Calculated properties

surface reaction C2H5_ads → CH3_ads + CH2_ads at the Al/Ir-terminated (110) surface of IrAl | optB88-vdW//rev-vdW-DF2 (remark: the same calculation in rev-vdW-DF2 missed its lab check) | activation barrier from the adsorbed reactant: 1.66 eV
free pair of neutral technetium and antimony atoms, different orbitals for different spins, lowest state found | scalar-relativistic ωB97M-V (remark: unlike r2SCAN's) | net number of unpaired spins (2.2 Å apart): 2 | net number of unpaired spins (2.4 Å apart): 2